formula & space group & system & theory & remark & ²⁹Si isotropic hyperfine coupling constant [MHz] & axial spin-dipolar term b of the ²⁹Si A-tensor (A∥ = a_iso + 2b) [MHz] \\
\hline
diamond cubic Si & Fd-3m & Osᵢ, charge -1, spin 1/2, about D2d symmetry, nucleus: Si with 4 Si at 2.35 to 2.36 Å, 4.49 Å from the atom with the most spin, mean of 8 alike & DD-PBE0 on HSE06 geometries & the isotropic part lacks core polarization & -20.2 & -1.27 \\